LAK on r²SCAN geometries run on Ca-doped GaAs (F-43m, 3.4×10²⁰ cm⁻³, 1.56% of Ga sites substituted), periodic dopants in charge state q = 0, undoped lattice parameters from r2SCAN, w/o SOC (remark: not checked against measurements) finished: Fermi energy below the valence band edge for jellium doping of the pure host to the same hole density = 0.141 eV
GGA-PBEsol run on amorphous Ru54Al36C10, melt-quenched (remark: a learned potential made the glass) finished: C-to-closest-C separation (typ.) = 3.24 Å, characteristic distance from C to its nearest Al neighbour = 2.28 Å, characteristic distance from C to its nearest Ru neighbour = 1.97 Å, Al-to-closest-Al separation (typ.) = 2.69 Å, characteristic distance from Al to its nearest Ru neighbour = 2.49 Å, Ru-to-closest-Ru separation (typ.) = 2.59 Å
rev-vdW-DF2 run on Ni(acac)2 adsorbed on Al-terminated Ni2Al3(10-11), acac: acetylacetonate finished: longest nickel-oxygen bond length in the adsorbate = 2.10 Å
TASK run on defect complex of C_O and H near the interface of amorphous HfO2 on amorphous InGaZnO4, 6.7 Å from interface 1 on the amorphous InGaZnO4 side (remark: one site in one model; a metastable level in HSE06; the glass itself may hold the carrier; the passivant doesn't stay bonded at the defect; a nearby site is lower; a lower state of another sort isn't counted; includes a wider rearrangement of the stack; an unsure charge correction; the same calculation in HSE06 missed its lab check) finished: +7/+5 trap level above the valence band edge of amorphous InGaZnO4 = 1.51 eV
BEEF-vdW on rescaled rev-vdW-DF2 geometries run on Cl adsorbed on Rh(110), 1.6 Cl/nm², most stable site (remark: the same calculation in rev-vdW-DF2 missed its lab check on pure metals) finished: chemisorption energy of Cl relative to HCl(g) − ½ H2(g), negative if exothermic = -1.22 eV
r2SCAN meta-GGA run on alpha-quartz SiO2 (P3221), Mg on Si's site next to S on O's site, charge +2, C1 symmetry, local vibrational mode: the only one, mainly a stretch of O-S, in a phonon gap (remark: its lab check passed, but had no case like this; may lie within the host's longitudinal optical band) finished: harmonic isotope shift for ³²S → ³⁴S at the S atom of the defect = -4.4 1/cm
HSE06 at r²SCAN's lattice run on zinc-blende GaP, pair made of P-site N and Ga-site Zn, charge state -1, C_3v symmetry finished: mean bond length d_N–Ga from the defect N to its 3 nearest Ga atoms (64-atom host supercell, 1×1×1 k-mesh) = 2.008 Å
HSE06 hybrid DFT run on tungsten substituting for hafnium near the interface of amorphous HfO2 on amorphous SiO2, distance to interface 2 = 0.3 Å, in a-HfO2, O coordination number 7 (remark: one site in one model; not converged with the cell's size; this method missed its lab check) finished: +2/+1 trap level above the valence band edge of amorphous HfO2 = 2.57 eV, E_C − E_t (+2/+1, a-HfO2) = 2.99 eV, +2/+1 trap level above the valence band edge of amorphous SiO2 = 3.03 eV, E_C − E_t (+2/+1, a-SiO2) = 4.44 eV, +1/0 trap level above the valence band edge of amorphous HfO2 = 3.24 eV, E_C − E_t (+1/0, a-HfO2) = 2.31 eV
r²SCAN+rVV10 run on Pb adatom on free-standing 1H-MoSe2 monolayer with a Mo monovacancy (remark: not checked against measurements; leaving the opening costs more) finished: through-plane migration barrier across the sheet from the deepest site = 1.41 eV
PBEsol on r²SCAN geometries run on VN (P-6m2, hexagonal), N-site Rh, chemical-potential range limited by precipitation of the pure elements or by vacancies forming spontaneously, without other compounds as competing phases (remark: not checked against measurements; may not be converged with the cell's size) finished: heat of solution of bulk rhodium at the V-rich limit = 6.80 eV, heat of solution of bulk rhodium at the N-rich limit = 9.56 eV
RPBE on PBEsol geometries run on W (Im-3m, cubic), indium replacing tungsten at the 71-degree mixed (1/2)⟨111⟩ dislocation, b = 1/2⟨111⟩, line direction ⟨111⟩, slip plane (110), defect spacing of 8.2 Å along the line (remark: the same calculation in r2SCAN missed its lab check) finished: binding energy to the dislocation (positive = attractive) = 1.18 eV
RPBE ΔSCF on r²SCAN+rVV10 geometries run on clean Mo(110), surface Mo atom (bonded to 10 Mo, and to Br of the adsorbate; level with the adsorbate-free surface's top heavy atom; one of 3 alike) beside adsorbed atomic Br, adsorbate coverage of 0.89 per nm² finished: Mo 3d5/2 core-level binding energy relative to E_F (calibrated against one experimental peak) = 227.70 eV, Mo 3d5/2 chemical shift referenced to the substrate's own Mo 3d5/2 line = -0.20 eV